* rutile GeO2 (P42/mnm), Mo on Ge's site, charge +1, spin 1/2, about D2h symmetry: HSE net spin on all the Ge atoms 0.05 electrons, net spin on all the Mo atoms 0.82 electrons, net spin on all the O atoms 0.12 electrons
* amorphous In-Ga-Zn-O (In:Ga:Zn = 10:1:1), O atom (bonded to 3 In and 1 Zn; to 4 In without the defect; 3.85 Å from the defect) at an O vacancy holding two H (charge +2; as one H on metal and a hydroxyl; the missing O was bonded to 3 In and 1 Ga; nearest metals Ga at 1.8 Å, In at 2.2 Å, In at 2.5 Å, In at 2.8 Å and In at 3.6 Å): LAK on r2SCAN geometries (remark: such values missed their lab check; a learned potential made the glass; includes a lasting rearrangement of the glass) quadrupole coupling C_Q of ¹⁷O -2.08 MHz
* gas-phase oxidative addition Rh(EtCp) + SiHCl3 → RhH(SiCl3)(EtCp): ωB97X-D3(BJ) (remark: an atom bridges the metal and another atom in the product) reaction entropy at 298 K and 1 bar -194.6 J/(mol K), zero-point contribution to the reaction enthalpy 4.9 kJ/mol
* O occupying an interstitial site under the Si-terminated (10-11) surface of hex-MoSi2, 1.4 O/nm², most stable site at a depth of 2.15–4.3 Å: rev-vdW-DF2 height of O above the clean surface's top atoms -3.42 Å, distance from O to the nearest Si 1.68 Å, distance from O to the nearest Mo 2.03 Å, Bader charge of O -1.64 e
* clean (10-10) surface of AlN, N atom (bonded to H and 2 Si, and to Al of the surface; donating an H bond to N) of intact adsorbed SiMe3(NHSiMe3), adsorption density 0.59 nm⁻²: PBEsol ΔSCF on r2SCAN+rVV10 geometries (remark: not checked against measurements; at best metastable, as a reacted form is lower) core-level N 1s binding-energy shift (relative to N bonded to H and 2 Si in gaseous SiMe3(NHSiMe3)) 0.82 eV
* carborundum (F-43m), Si-site Ta at the 90° C-core Shockley partial, Burgers vector 1/6⟨112⟩, line along ⟨110⟩, glide plane (111), core structure: glide set, with the double-period reconstruction, one defect per 12.3 Å of line: r²SCAN (remark: this method missed its lab check in Si) binding energy to the dislocation (positive if they attract, Fermi level 0.52 eV above the valence band) 0.94 eV, binding energy to the dislocation (positive if they attract, Fermi level 1.72 eV above the valence band) 2.16 eV
* amorphous In-Ga-Zn-O (In:Ga:Zn = 5:1:3), O atom (bonded to 2 In and 2 Zn; 3.16 Å from the defect) at interstitial H (charge -1; as a hydroxyl; nearest metals In at 2.3 Å, Zn at 2.5 Å, In at 2.5 Å, In at 2.7 Å and Zn at 3.0 Å): LAK on r2SCAN geometries (remark: such values missed their lab check; a learned potential made the glass; metals trap two of the electrons, and in HSE06 such forms are almost never as stable as charge +1; includes a lasting rearrangement of the glass) quadrupole coupling C_Q of ¹⁷O 1.79 MHz
* La on Si's site near the interface of SiO2 on Si(001) (model 3), at a depth of 2.0 Å in amorphous SiO2 from interface 2, 4-fold coordinated by O: HSE (remark: one site in one model; shallow levels aren't counted) stable charge across the gap of Si -1 e
* Os2Al3 (I4/mmm), self-supporting film (orientation (110), thickness 0.88 nm), 4-atomic-layer-thick film: r²SCAN relaxed interlayer spacing (layers 1 and 2 from the top) 2.205 Å, relaxed interlayer spacing (layers 2 and 3 from the top) 2.177 Å, relaxed interlayer spacing (layers 3 and 4 from the top) 2.205 Å
* AlCl on Al-terminated Ni2Al3(10-11): optB88-vdW//rev-vdW-DF2 (remark: the same calculation in rev-vdW-DF2 missed its lab check on binding energies) harmonic free energy of adsorption at 10 Pa (200 °C) -1.02 eV, harmonic free energy of adsorption at 10 Pa (300 °C) -0.78 eV, harmonic free energy of adsorption at 10 Pa (400 °C) -0.55 eV
* InAl3P4 (P-43m), interstitial Au, an ordered alloy: DD-RSH-CAM distance from the Au atom to its nearest neighbour, P (charge +1) 2.31 Å, distance from the Au atom to its nearest neighbour, P (charge 0) 2.30 Å, distance from the Au atom to its nearest neighbour, P (charge -1) 2.32 Å
* gaseous YCl3(SMe2), name: trichloro(dimethyl sulfide)yttrium: CCSD(T)//ωB97X-D3(BJ) (remark: not checked against measurements) vertical ionization energy 10.80 eV, adiabatic ionization energy 9.47 eV, adiabatic electron affinity (the anion is in loosely held pieces) 1.35 eV, anion vertical detachment energy (the anion is in loosely held pieces) 4.97 eV